Relaxed structures from a DFT study of Mg at the Σ27 (115)[1-10] symmetric tilt grain boundary in fcc Cu

They can include metastable forms and reference structures, such as a clean host or a free molecule. Learned potentials proposed many of the starting structures, and made any amorphous part.

A slab (215 Cu and 1 Mg atoms), relaxed in r2SCAN with the first 30 atoms held:
216
Lattice="7.5851 0 0 0 13.1378 0 0 0 37.52" pbc="T T F"
Cu 1.266 6.223 17.369
Cu 3.794 6.223 17.369
Cu 6.323 6.223 17.369
Cu 1.266 12.188 17.697
Cu 3.794 12.188 17.697
Cu 6.323 12.188 17.697
Cu 0.002 4.132 17.846
Cu 2.53 4.132 17.846
Cu 5.058 4.132 17.846
Cu 1.266 9.626 17.923
Cu 3.794 9.626 17.923
Cu 6.323 9.626 17.923
Cu 0.002 1.092 18.563
Cu 2.53 1.092 18.563
Cu 5.058 1.092 18.563
Cu 0.002 7.661 18.952
Cu 2.53 7.661 18.952
Cu 5.058 7.661 18.952
Cu 1.266 3.057 19.593
Cu 3.794 3.057 19.593
Cu 6.323 3.057 19.593
Cu 0.002 10.701 19.669
Cu 2.53 10.701 19.669
Cu 5.058 10.701 19.669
Cu 1.266 5.619 19.819
Cu 3.794 5.619 19.819
Cu 6.323 5.619 19.819
Cu 1.266 12.792 20.146
Cu 3.794 12.792 20.146
Cu 6.323 12.792 20.146
Cu 2.511 5.337 6.496
Cu 5.039 5.337 6.496
Cu 7.567 5.337 6.496
Cu 1.25 9.745 7.047
Cu 3.779 9.746 7.047
Cu 6.307 9.745 7.047
Cu 2.514 2.808 7.162
Cu 5.042 2.808 7.162
Cu 7.57 2.808 7.162
Cu 1.254 0.56 7.467
Cu 3.783 0.56 7.467
Cu 6.311 0.56 7.467
Cu 1.248 7.221 7.538
Cu 3.777 7.221 7.538
Cu 6.305 7.221 7.538
Cu 2.514 11.552 8.202
Cu 5.042 11.552 8.203
Cu 7.571 11.552 8.202
Cu 1.248 4.645 8.42
Cu 3.776 4.645 8.42
Cu 6.304 4.645 8.42
Cu 2.515 8.924 8.935
Cu 5.044 8.923 8.935
Cu 7.572 8.924 8.935
Cu 1.247 2.263 9.216
Cu 3.776 2.263 9.216
Cu 6.304 2.263 9.216
Cu 2.514 6.476 9.625
Cu 5.043 6.476 9.625
Cu 7.571 6.476 9.625
Cu 1.25 13.014 9.819
Cu 3.778 13.014 9.819
Cu 6.306 13.014 9.819
Cu 1.255 10.634 10.334
Cu 3.784 10.634 10.334
Cu 6.312 10.634 10.334
Cu 2.514 4.002 10.492
Cu 5.043 4.002 10.492
Cu 7.571 4.002 10.492
Cu 1.255 8.225 10.974
Cu 3.783 8.225 10.974
Cu 6.311 8.225 10.974
Cu 2.517 1.518 11.255
Cu 5.045 1.518 11.255
Cu 7.573 1.518 11.255
Cu 1.257 5.776 11.681
Cu 3.785 5.776 11.681
Cu 6.313 5.776 11.681
Cu 2.521 12.275 11.888
Cu 5.049 12.275 11.888
Cu 7.577 12.275 11.888
Cu 2.525 9.915 12.443
Cu 5.054 9.915 12.443
Cu 7.582 9.915 12.443
Cu 1.258 3.223 12.523
Cu 3.787 3.223 12.523
Cu 6.315 3.223 12.523
Cu 2.526 7.497 12.996
Cu 5.054 7.497 12.996
Cu 7.583 7.497 12.996
Cu 1.257 0.789 13.369
Cu 3.785 0.789 13.369
Cu 6.313 0.789 13.369
Cu 2.528 4.986 13.67
Cu 5.056 4.986 13.67
Cu 7.584 4.986 13.67
Cu 1.262 11.584 14.012
Cu 3.791 11.584 14.012
Cu 6.319 11.584 14.012
Cu 1.266 9.149 14.482
Cu 3.795 9.149 14.482
Cu 6.323 9.149 14.482
Cu 2.526 2.527 14.6
Cu 5.054 2.527 14.6
Cu 7.582 2.527 14.6
Cu 1.268 6.679 14.953
Cu 3.796 6.679 14.953
Cu 6.324 6.679 14.953
Cu 2.524 0.13 15.627
Cu 5.052 0.13 15.628
Cu 7.58 0.13 15.627
Cu 1.265 4.364 15.723
Cu 3.793 4.364 15.723
Cu 6.321 4.364 15.724
Cu 0.001 10.745 16.03
Cu 2.529 10.746 16.03
Cu 5.058 10.746 16.03
Cu 0.006 8.187 16.425
Cu 2.534 8.187 16.425
Cu 5.062 8.187 16.425
Cu 1.263 2.101 16.736
Cu 3.791 2.101 16.737
Cu 6.319 2.101 16.737
Cu 1.262 8.669 20.778
Cu 3.791 8.669 20.778
Cu 6.319 8.669 20.778
Cu 0.006 1.618 21.09
Cu 2.535 1.618 21.09
Cu 5.063 1.618 21.091
Cu 0.001 4.175 21.486
Cu 2.529 4.175 21.486
Cu 5.058 4.175 21.486
Cu 1.265 10.932 21.791
Cu 3.793 10.932 21.791
Cu 6.322 10.932 21.79
Cu 2.523 6.698 21.889
Cu 5.052 6.697 21.889
Cu 7.58 6.697 21.889
Cu 1.269 0.109 22.562
Cu 3.796 0.11 22.563
Cu 6.327 0.11 22.563
Cu 2.526 9.094 22.914
Cu 5.054 9.094 22.915
Cu 7.582 9.094 22.914
Cu 1.267 2.579 23.034
Cu 3.795 2.579 23.037
Cu 6.324 2.579 23.036
Cu 1.262 5.012 23.504
Cu 3.791 5.012 23.504
Cu 6.319 5.011 23.504
Cu 0 11.554 23.843
Cu 2.529 11.554 23.843
Cu 5.057 11.554 23.842
Cu 1.256 7.356 24.145
Cu 3.785 7.355 24.146
Cu 6.313 7.355 24.146
Cu 0.001 0.927 24.522
Cu 2.525 0.927 24.522
Cu 5.056 0.926 24.518
Cu 1.259 9.792 24.989
Cu 3.787 9.792 24.99
Cu 6.316 9.792 24.99
Cu -0.001 3.344 25.078
Cu 2.524 3.344 25.078
Cu 5.054 3.344 25.079
Cu 2.519 5.703 25.627
Cu 5.049 5.703 25.627
Cu 7.579 5.702 25.627
Cu 1.258 12.341 25.832
Cu 3.789 12.343 25.833
Cu 6.312 12.343 25.833
Cu 2.516 8.087 26.257
Cu 5.046 8.09 26.256
Cu 7.576 8.087 26.257
Cu 3.78 1.652 26.538
Cu 6.317 1.653 26.538
Cu 1.256 1.655 26.556
Cu 2.516 10.566 27.021
Cu 5.044 10.57 27.024
Cu 7.573 10.566 27.021
Cu 1.255 4.058 27.198
Cu 3.78 4.062 27.19
Cu 6.314 4.062 27.19
Cu 1.25 6.441 27.693
Cu 3.776 6.452 27.685
Cu 6.308 6.452 27.685
Cu 2.522 13.037 27.881
Cu 5.044 13.04 27.902
Cu 7.565 13.037 27.881
Cu 1.249 8.819 28.3
Cu 3.778 8.831 28.299
Cu 6.306 8.831 28.299
Cu 5.044 2.333 28.549
Cu 0.002 2.357 28.613
Cu 2.5 2.356 28.613
Cu 1.248 11.196 29.094
Cu 3.775 11.211 29.096
Cu 6.306 11.211 29.096
Cu 2.517 4.982 29.309
Cu 5.042 5.019 29.297
Cu 7.567 4.982 29.309
Cu 1.249 0.564 29.932
Cu 3.766 0.668 30
Cu 6.317 0.668 30
Cu 3.782 7.132 30.049
Cu 6.314 7.131 30.049
Cu 1.256 7.111 30.053
Cu 3.833 3.202 30.437
Cu 6.252 3.202 30.437
Cu 2.514 9.366 30.354
Cu 5.043 9.38 30.354
Cu 7.573 9.366 30.355
Mg 1.249 3.132 30.861
Cu 2.516 11.882 31.029
Cu 5.04 11.916 31.015
Cu 7.563 11.882 31.029

A slab (215 Cu and 1 Mg atoms), relaxed in r2SCAN with the first 30 atoms held:
216
Lattice="7.5851 0 0 0 13.1378 0 0 0 37.52" pbc="T T F"
Cu 1.266 6.223 17.369
Cu 3.794 6.223 17.369
Cu 6.323 6.223 17.369
Cu 1.266 12.188 17.697
Cu 3.794 12.188 17.697
Cu 6.323 12.188 17.697
Cu 0.002 4.132 17.846
Cu 2.53 4.132 17.846
Cu 5.058 4.132 17.846
Cu 1.266 9.626 17.923
Cu 3.794 9.626 17.923
Cu 6.323 9.626 17.923
Cu 0.002 1.092 18.563
Cu 2.53 1.092 18.563
Cu 5.058 1.092 18.563
Cu 0.002 7.661 18.952
Cu 2.53 7.661 18.952
Cu 5.058 7.661 18.952
Cu 1.266 3.057 19.593
Cu 3.794 3.057 19.593
Cu 6.323 3.057 19.593
Cu 0.002 10.701 19.669
Cu 2.53 10.701 19.669
Cu 5.058 10.701 19.669
Cu 1.266 5.619 19.819
Cu 3.794 5.619 19.819
Cu 6.323 5.619 19.819
Cu 1.266 12.792 20.146
Cu 3.794 12.792 20.146
Cu 6.323 12.792 20.146
Cu 2.511 5.336 6.496
Cu 5.039 5.336 6.496
Cu 7.568 5.336 6.496
Cu 1.251 9.745 7.048
Cu 3.779 9.745 7.048
Cu 6.307 9.745 7.048
Cu 2.514 2.807 7.162
Cu 5.042 2.807 7.162
Cu 7.57 2.807 7.162
Cu 1.254 0.559 7.467
Cu 3.783 0.56 7.467
Cu 6.311 0.56 7.467
Cu 1.249 7.22 7.538
Cu 3.777 7.22 7.538
Cu 6.305 7.22 7.539
Cu 2.514 11.552 8.203
Cu 5.042 11.552 8.203
Cu 7.571 11.552 8.203
Cu 1.248 4.644 8.42
Cu 3.776 4.644 8.42
Cu 6.304 4.644 8.42
Cu 2.515 8.922 8.935
Cu 5.044 8.922 8.935
Cu 7.572 8.922 8.935
Cu 1.247 2.262 9.216
Cu 3.776 2.262 9.216
Cu 6.304 2.262 9.216
Cu 2.514 6.475 9.625
Cu 5.043 6.475 9.625
Cu 7.571 6.475 9.625
Cu 1.25 13.013 9.819
Cu 3.778 13.014 9.819
Cu 6.306 13.013 9.819
Cu 1.255 10.634 10.334
Cu 3.784 10.634 10.334
Cu 6.312 10.634 10.334
Cu 2.514 4.001 10.492
Cu 5.043 4.001 10.492
Cu 7.571 4.001 10.492
Cu 1.255 8.224 10.975
Cu 3.783 8.225 10.974
Cu 6.311 8.224 10.974
Cu 2.517 1.517 11.255
Cu 5.045 1.517 11.255
Cu 7.573 1.517 11.255
Cu 1.257 5.775 11.681
Cu 3.785 5.775 11.681
Cu 6.313 5.775 11.681
Cu 2.521 12.275 11.888
Cu 5.049 12.275 11.888
Cu 7.577 12.275 11.888
Cu 2.526 9.915 12.443
Cu 5.054 9.914 12.443
Cu 7.582 9.914 12.443
Cu 1.258 3.222 12.523
Cu 3.786 3.222 12.523
Cu 6.315 3.222 12.522
Cu 2.526 7.496 12.997
Cu 5.054 7.496 12.997
Cu 7.583 7.496 12.997
Cu 1.256 0.789 13.369
Cu 3.785 0.789 13.369
Cu 6.313 0.789 13.369
Cu 2.528 4.985 13.671
Cu 5.056 4.985 13.671
Cu 7.584 4.985 13.671
Cu 1.262 11.583 14.012
Cu 3.791 11.583 14.012
Cu 6.319 11.583 14.012
Cu 1.266 9.148 14.482
Cu 3.795 9.148 14.482
Cu 6.323 9.148 14.482
Cu 2.526 2.526 14.6
Cu 5.054 2.526 14.6
Cu 7.582 2.526 14.6
Cu 1.268 6.678 14.953
Cu 3.796 6.678 14.954
Cu 6.324 6.678 14.954
Cu 2.523 0.13 15.627
Cu 5.052 0.13 15.627
Cu 7.58 0.13 15.627
Cu 1.265 4.364 15.724
Cu 3.793 4.364 15.724
Cu 6.321 4.364 15.724
Cu 0.001 10.745 16.03
Cu 2.529 10.745 16.03
Cu 5.058 10.745 16.03
Cu 0.006 8.187 16.425
Cu 2.534 8.187 16.425
Cu 5.062 8.187 16.425
Cu 1.263 2.1 16.737
Cu 3.791 2.1 16.737
Cu 6.319 2.1 16.737
Cu 1.263 8.669 20.781
Cu 3.791 8.668 20.782
Cu 6.319 8.668 20.78
Cu 0.006 1.617 21.089
Cu 2.534 1.617 21.089
Cu 5.063 1.617 21.089
Cu 0.001 4.177 21.485
Cu 2.529 4.176 21.484
Cu 5.058 4.176 21.484
Cu 1.266 10.932 21.791
Cu 3.794 10.931 21.791
Cu 6.322 10.932 21.79
Cu 2.524 6.7 21.892
Cu 5.052 6.7 21.891
Cu 7.581 6.7 21.891
Cu 1.269 0.107 22.561
Cu 3.797 0.106 22.561
Cu 6.325 0.107 22.561
Cu 2.526 9.098 22.922
Cu 5.055 9.098 22.922
Cu 7.583 9.099 22.919
Cu 1.266 2.577 23.031
Cu 3.795 2.575 23.031
Cu 6.324 2.577 23.031
Cu 1.263 5.015 23.5
Cu 3.791 5.013 23.5
Cu 6.319 5.015 23.5
Cu 0 11.553 23.843
Cu 2.529 11.551 23.845
Cu 5.057 11.551 23.845
Cu 3.786 7.359 24.148
Cu 1.255 7.362 24.15
Cu 6.316 7.362 24.151
Cu 2.527 0.919 24.518
Cu 5.056 0.919 24.518
Cu 7.584 0.922 24.518
Cu 1.256 9.795 25.004
Cu 3.788 9.792 25.008
Cu 6.319 9.796 25.004
Cu 2.526 3.341 25.064
Cu 5.056 3.341 25.065
Cu 7.583 3.346 25.067
Cu 2.52 5.705 25.619
Cu 5.05 5.705 25.619
Cu 7.578 5.71 25.622
Cu 1.256 12.335 25.839
Cu 3.787 12.332 25.838
Cu 6.318 12.335 25.839
Cu 2.512 8.085 26.263
Cu 5.052 8.085 26.264
Cu 7.574 8.094 26.28
Cu 3.785 1.65 26.534
Cu 1.255 1.652 26.538
Cu 6.314 1.652 26.538
Cu 2.51 10.564 27.043
Cu 5.051 10.564 27.043
Cu 7.573 10.565 27.057
Cu 1.257 4.066 27.166
Cu 3.785 4.061 27.16
Cu 6.313 4.066 27.167
Cu 1.25 6.445 27.692
Cu 3.777 6.436 27.688
Cu 6.305 6.445 27.692
Cu 2.516 13.044 27.886
Cu 5.043 13.044 27.886
Cu 7.572 13.047 27.899
Cu 1.237 8.828 28.345
Cu 3.779 8.818 28.28
Cu 6.321 8.829 28.345
Cu 2.522 2.361 28.568
Cu 5.04 2.361 28.568
Cu 7.574 2.368 28.57
Cu 1.242 11.222 29.12
Cu 3.777 11.219 29.101
Cu 6.312 11.221 29.121
Cu 2.522 4.955 29.292
Cu 5.038 4.956 29.292
Cu 7.573 4.971 29.297
Cu 3.778 0.628 29.975
Cu 1.273 0.69 29.96
Cu 6.283 0.691 29.96
Cu 3.791 7.101 30.041
Cu 1.284 7.072 30.051
Cu 6.297 7.071 30.05
Cu 2.562 9.352 30.342
Cu 4.999 9.353 30.342
Cu 1.252 3.181 30.467
Cu 3.781 3.152 30.472
Cu 6.309 3.181 30.467
Mg 7.574 9.393 30.804
Cu 2.494 11.88 31.036
Cu 5.058 11.881 31.036
Cu 7.569 12.072 31.033

A slab (215 Cu and 1 Mg atoms), relaxed in r2SCAN with the first 30 atoms held:
216
Lattice="7.5851 0 0 0 13.1378 0 0 0 37.52" pbc="T T F"
Cu 1.266 6.223 17.369
Cu 3.794 6.223 17.369
Cu 6.323 6.223 17.369
Cu 1.266 12.188 17.697
Cu 3.794 12.188 17.697
Cu 6.323 12.188 17.697
Cu 0.002 4.132 17.846
Cu 2.53 4.132 17.846
Cu 5.058 4.132 17.846
Cu 1.266 9.626 17.923
Cu 3.794 9.626 17.923
Cu 6.323 9.626 17.923
Cu 0.002 1.092 18.563
Cu 2.53 1.092 18.563
Cu 5.058 1.092 18.563
Cu 0.002 7.661 18.952
Cu 2.53 7.661 18.952
Cu 5.058 7.661 18.952
Cu 1.266 3.057 19.593
Cu 3.794 3.057 19.593
Cu 6.323 3.057 19.593
Cu 0.002 10.701 19.669
Cu 2.53 10.701 19.669
Cu 5.058 10.701 19.669
Cu 1.266 5.619 19.819
Cu 3.794 5.619 19.819
Cu 6.323 5.619 19.819
Cu 1.266 12.792 20.146
Cu 3.794 12.792 20.146
Cu 6.323 12.792 20.146
Cu 2.511 5.336 6.495
Cu 5.039 5.336 6.495
Cu 7.568 5.336 6.495
Cu 1.25 9.745 7.046
Cu 3.779 9.745 7.045
Cu 6.307 9.745 7.046
Cu 2.514 2.808 7.16
Cu 5.042 2.808 7.16
Cu 7.57 2.808 7.16
Cu 1.254 0.559 7.465
Cu 3.783 0.559 7.465
Cu 6.311 0.56 7.465
Cu 1.248 7.22 7.537
Cu 3.777 7.22 7.537
Cu 6.305 7.22 7.537
Cu 2.514 11.552 8.201
Cu 5.042 11.552 8.201
Cu 7.571 11.552 8.201
Cu 1.248 4.644 8.418
Cu 3.776 4.644 8.418
Cu 6.304 4.644 8.418
Cu 2.516 8.923 8.934
Cu 5.044 8.923 8.933
Cu 7.572 8.923 8.934
Cu 1.248 2.262 9.214
Cu 3.776 2.262 9.214
Cu 6.304 2.262 9.215
Cu 2.514 6.475 9.624
Cu 5.043 6.475 9.624
Cu 7.571 6.475 9.624
Cu 1.25 13.014 9.817
Cu 3.778 13.014 9.817
Cu 6.306 13.014 9.818
Cu 1.255 10.634 10.333
Cu 3.784 10.634 10.334
Cu 6.312 10.634 10.333
Cu 2.515 4.001 10.491
Cu 5.043 4.001 10.491
Cu 7.571 4.001 10.491
Cu 1.255 8.225 10.973
Cu 3.783 8.225 10.973
Cu 6.311 8.225 10.973
Cu 2.517 1.518 11.254
Cu 5.045 1.518 11.254
Cu 7.573 1.518 11.254
Cu 1.257 5.776 11.68
Cu 3.785 5.776 11.68
Cu 6.313 5.776 11.68
Cu 2.521 12.275 11.887
Cu 5.049 12.275 11.887
Cu 7.577 12.275 11.887
Cu 2.525 9.915 12.443
Cu 5.054 9.915 12.443
Cu 7.582 9.915 12.442
Cu 1.258 3.222 12.522
Cu 3.787 3.223 12.522
Cu 6.315 3.222 12.522
Cu 2.526 7.496 12.996
Cu 5.055 7.496 12.996
Cu 7.583 7.496 12.996
Cu 1.256 0.789 13.369
Cu 3.785 0.789 13.368
Cu 6.313 0.789 13.369
Cu 2.528 4.986 13.67
Cu 5.056 4.986 13.67
Cu 7.584 4.986 13.669
Cu 1.262 11.583 14.011
Cu 3.791 11.583 14.012
Cu 6.319 11.583 14.011
Cu 1.266 9.149 14.482
Cu 3.795 9.149 14.482
Cu 6.323 9.149 14.482
Cu 2.526 2.527 14.6
Cu 5.054 2.527 14.6
Cu 7.582 2.527 14.6
Cu 1.268 6.678 14.953
Cu 3.796 6.678 14.953
Cu 6.325 6.678 14.953
Cu 2.523 0.13 15.627
Cu 5.052 0.13 15.627
Cu 7.58 0.13 15.627
Cu 1.264 4.364 15.723
Cu 3.793 4.364 15.723
Cu 6.321 4.364 15.723
Cu 0.001 10.746 16.03
Cu 2.529 10.746 16.03
Cu 5.058 10.745 16.03
Cu 0.005 8.187 16.425
Cu 2.534 8.187 16.424
Cu 5.062 8.187 16.425
Cu 1.263 2.101 16.737
Cu 3.791 2.101 16.737
Cu 6.319 2.101 16.737
Cu 1.263 8.672 20.778
Cu 3.791 8.671 20.778
Cu 6.32 8.672 20.778
Cu 0.006 1.616 21.09
Cu 2.533 1.616 21.09
Cu 5.063 1.616 21.09
Cu 0.001 4.174 21.485
Cu 2.529 4.175 21.484
Cu 5.058 4.175 21.484
Cu 1.265 10.935 21.792
Cu 3.794 10.934 21.788
Cu 6.323 10.935 21.792
Cu 2.523 6.701 21.887
Cu 5.052 6.701 21.887
Cu 7.581 6.699 21.887
Cu 1.266 0.111 22.569
Cu 3.796 0.111 22.564
Cu 6.326 0.111 22.569
Cu 2.526 9.098 22.916
Cu 5.053 9.098 22.916
Cu 7.582 9.097 22.915
Cu 1.265 2.575 23.035
Cu 3.795 2.577 23.031
Cu 6.324 2.575 23.035
Cu 1.263 5.013 23.499
Cu 3.791 5.018 23.495
Cu 6.319 5.013 23.499
Cu 0 11.553 23.85
Cu 2.532 11.552 23.841
Cu 5.053 11.552 23.841
Cu 1.257 7.359 24.143
Cu 3.785 7.361 24.146
Cu 6.312 7.358 24.142
Cu 2.529 0.925 24.526
Cu 5.052 0.925 24.527
Cu 7.583 0.921 24.541
Cu 1.26 9.79 24.994
Cu 3.787 9.795 25.001
Cu 6.314 9.791 24.994
Cu 2.531 3.347 25.065
Cu 5.048 3.348 25.064
Cu 7.582 3.344 25.069
Cu 2.522 5.705 25.619
Cu 5.048 5.706 25.619
Cu 7.578 5.702 25.616
Cu 1.269 12.334 25.837
Cu 3.786 12.338 25.845
Cu 6.302 12.335 25.837
Cu 2.518 8.087 26.261
Cu 5.045 8.087 26.261
Cu 7.574 8.075 26.256
Cu 1.27 1.676 26.548
Cu 6.299 1.675 26.549
Cu 3.784 1.645 26.56
Cu 7.571 10.527 27.034
Cu 2.512 10.563 27.042
Cu 5.046 10.564 27.042
Cu 1.26 4.069 27.171
Cu 3.784 4.053 27.177
Cu 6.308 4.07 27.171
Cu 1.252 6.435 27.686
Cu 3.779 6.437 27.685
Cu 6.306 6.436 27.687
Cu 2.546 13.023 27.937
Cu 5.013 13.024 27.937
Mg 7.572 13.05 28.041
Cu 1.25 8.786 28.313
Cu 3.776 8.813 28.313
Cu 6.302 8.786 28.314
Cu 2.506 2.353 28.604
Cu 5.055 2.353 28.604
Cu 7.573 2.446 28.626
Cu 1.28 11.096 29.145
Cu 6.273 11.096 29.145
Cu 3.776 11.166 29.136
Cu 2.521 4.974 29.296
Cu 5.037 4.975 29.297
Cu 7.571 5.006 29.306
Cu 3.778 0.664 30.012
Cu 6.27 0.783 30.15
Cu 1.259 7.09 30.066
Cu 3.784 7.09 30.053
Cu 6.308 7.091 30.067
Cu 1.285 0.784 30.151
Cu 2.524 9.31 30.394
Cu 5.033 9.311 30.393
Cu 7.57 9.315 30.382
Cu 3.78 3.175 30.488
Cu 1.255 3.256 30.515
Cu 6.303 3.256 30.515
Cu 2.507 11.927 31.024
Cu 5.045 11.926 31.025
Cu 7.569 11.979 30.956

A slab (216 Cu and 1 Mg atoms), relaxed in r2SCAN with the first 30 atoms held:
217
Lattice="7.5851 0 0 0 13.1378 0 0 0 37.52" pbc="T T F"
Cu 1.266 6.223 17.369
Cu 3.794 6.223 17.369
Cu 6.323 6.223 17.369
Cu 1.266 12.188 17.697
Cu 3.794 12.188 17.697
Cu 6.323 12.188 17.697
Cu 0.002 4.132 17.846
Cu 2.53 4.132 17.846
Cu 5.058 4.132 17.846
Cu 1.266 9.626 17.923
Cu 3.794 9.626 17.923
Cu 6.323 9.626 17.923
Cu 0.002 1.092 18.563
Cu 2.53 1.092 18.563
Cu 5.058 1.092 18.563
Cu 0.002 7.661 18.952
Cu 2.53 7.661 18.952
Cu 5.058 7.661 18.952
Cu 1.266 3.057 19.593
Cu 3.794 3.057 19.593
Cu 6.323 3.057 19.593
Cu 0.002 10.701 19.669
Cu 2.53 10.701 19.669
Cu 5.058 10.701 19.669
Cu 1.266 5.619 19.819
Cu 3.794 5.619 19.819
Cu 6.323 5.619 19.819
Cu 1.266 12.792 20.146
Cu 3.794 12.792 20.146
Cu 6.323 12.792 20.146
Mg 2.605 11.896 5.905
Cu 2.514 5.325 6.491
Cu 5.044 5.329 6.492
Cu 7.571 5.329 6.493
Cu 1.272 9.736 7.003
Cu 3.768 9.713 7.007
Cu 6.309 9.73 7.019
Cu 2.522 2.798 7.149
Cu 5.05 2.808 7.155
Cu 7.581 2.804 7.155
Cu 1.284 0.559 7.447
Cu 6.33 0.565 7.443
Cu 3.801 0.577 7.453
Cu 1.253 7.211 7.532
Cu 3.78 7.204 7.538
Cu 6.309 7.219 7.53
Cu 5.033 11.555 8.146
Cu 7.575 11.552 8.159
Cu 2.51 11.482 8.343
Cu 1.253 4.636 8.417
Cu 3.78 4.638 8.417
Cu 6.309 4.642 8.418
Cu 2.518 8.902 8.945
Cu 5.044 8.925 8.921
Cu 7.58 8.929 8.917
Cu 1.252 2.26 9.218
Cu 3.779 2.267 9.224
Cu 6.308 2.256 9.207
Cu 2.518 6.466 9.625
Cu 5.048 6.475 9.621
Cu 7.575 6.476 9.619
Cu 1.233 13.016 9.83
Cu 3.784 13.017 9.831
Cu 6.299 13.009 9.795
Cu 1.243 10.624 10.345
Cu 3.797 10.626 10.339
Cu 6.313 10.637 10.315
Cu 2.517 4.002 10.495
Cu 5.051 4.003 10.493
Cu 7.572 4 10.491
Cu 1.252 8.217 10.976
Cu 3.791 8.217 10.976
Cu 6.316 8.23 10.967
Cu 2.516 1.517 11.255
Cu 5.049 1.517 11.253
Cu 7.569 1.517 11.252
Cu 1.258 5.774 11.68
Cu 3.79 5.773 11.68
Cu 6.318 5.781 11.678
Cu 2.518 12.271 11.897
Cu 5.053 12.276 11.89
Cu 7.569 12.276 11.89
Cu 2.528 9.911 12.44
Cu 5.057 9.916 12.436
Cu 7.583 9.916 12.438
Cu 1.259 3.221 12.524
Cu 3.789 3.222 12.522
Cu 6.317 3.222 12.525
Cu -0.001 7.496 12.998
Cu 2.529 7.493 12.994
Cu 5.059 7.497 12.996
Cu 1.254 0.788 13.367
Cu 3.785 0.788 13.367
Cu 6.312 0.788 13.372
Cu 0.001 4.986 13.67
Cu 2.529 4.985 13.67
Cu 5.059 4.986 13.67
Cu 1.26 11.582 14.017
Cu 3.792 11.582 14.016
Cu 6.319 11.582 14.018
Cu 1.269 9.149 14.479
Cu 3.796 9.148 14.479
Cu 6.324 9.149 14.476
Cu 2.526 2.525 14.6
Cu 5.053 2.526 14.601
Cu 7.583 2.526 14.601
Cu 1.27 6.678 14.953
Cu 3.799 6.678 14.952
Cu 6.327 6.679 14.955
Cu 2.523 0.13 15.625
Cu 5.051 0.131 15.629
Cu 7.58 0.13 15.63
Cu 1.266 4.364 15.723
Cu 3.794 4.364 15.723
Cu 6.322 4.364 15.723
Cu 0 10.744 16.033
Cu 2.53 10.744 16.031
Cu 5.058 10.744 16.033
Cu 0.007 8.188 16.422
Cu 2.536 8.187 16.425
Cu 5.064 8.188 16.423
Cu 1.263 2.101 16.737
Cu 3.79 2.101 16.738
Cu 6.319 2.102 16.738
Cu 1.263 8.668 20.779
Cu 3.791 8.669 20.779
Cu 6.319 8.667 20.781
Cu 0.006 1.618 21.091
Cu 2.534 1.617 21.091
Cu 5.063 1.618 21.091
Cu 0.001 4.176 21.486
Cu 2.529 4.176 21.486
Cu 5.058 4.176 21.486
Cu 1.265 10.932 21.791
Cu 3.793 10.932 21.791
Cu 6.322 10.932 21.791
Cu 2.524 6.698 21.89
Cu 5.052 6.698 21.889
Cu 7.581 6.698 21.889
Cu 1.269 0.108 22.562
Cu 3.797 0.108 22.562
Cu 6.326 0.108 22.562
Cu 2.526 9.095 22.916
Cu 5.054 9.095 22.918
Cu 7.583 9.095 22.918
Cu 1.267 2.578 23.034
Cu 3.795 2.578 23.034
Cu 6.324 2.578 23.034
Cu 1.263 5.013 23.504
Cu 3.791 5.013 23.504
Cu 6.32 5.013 23.504
Cu 0 11.553 23.845
Cu 2.529 11.553 23.845
Cu 5.057 11.553 23.845
Cu 1.257 7.356 24.147
Cu 3.785 7.356 24.147
Cu 6.314 7.356 24.146
Cu 2.527 0.925 24.519
Cu 5.056 0.925 24.519
Cu 7.584 0.925 24.519
Cu 1.259 9.79 24.994
Cu 3.787 9.79 24.994
Cu 6.316 9.79 24.994
Cu 2.526 3.344 25.074
Cu 5.055 3.344 25.073
Cu 7.583 3.344 25.073
Cu 2.521 5.704 25.628
Cu 5.05 5.704 25.628
Cu 7.578 5.704 25.628
Cu 1.258 12.342 25.835
Cu 3.786 12.342 25.835
Cu 6.315 12.342 25.835
Cu 2.517 8.085 26.261
Cu 5.046 8.085 26.261
Cu 7.574 8.085 26.261
Cu 1.256 1.653 26.541
Cu 3.784 1.653 26.541
Cu 6.312 1.653 26.542
Cu 2.516 10.569 27.026
Cu 5.044 10.568 27.025
Cu 7.572 10.568 27.025
Cu 1.256 4.063 27.182
Cu 3.785 4.063 27.182
Cu 6.313 4.063 27.183
Cu 1.25 6.443 27.698
Cu 3.778 6.443 27.698
Cu 6.307 6.443 27.698
Cu 2.516 13.041 27.891
Cu 5.044 13.041 27.891
Cu 7.572 13.041 27.891
Cu 1.248 8.829 28.3
Cu 3.777 8.829 28.3
Cu 6.305 8.829 28.301
Cu 2.516 2.351 28.581
Cu 5.045 2.351 28.581
Cu 7.573 2.351 28.581
Cu 1.249 11.211 29.098
Cu 3.778 11.211 29.098
Cu 6.306 11.211 29.097
Cu 2.515 4.981 29.314
Cu 5.043 4.981 29.314
Cu 7.571 4.98 29.314
Cu 1.25 0.647 29.978
Cu 3.778 0.647 29.978
Cu 6.306 0.648 29.979
Cu 1.256 7.126 30.049
Cu 3.784 7.126 30.049
Cu 6.312 7.126 30.05
Cu 2.515 9.374 30.355
Cu 5.043 9.374 30.355
Cu 7.572 9.374 30.355
Cu 1.251 3.173 30.469
Cu 3.78 3.173 30.468
Cu 6.308 3.173 30.469
Cu 2.512 11.902 31.022
Cu 5.041 11.902 31.022
Cu 7.569 11.902 31.022
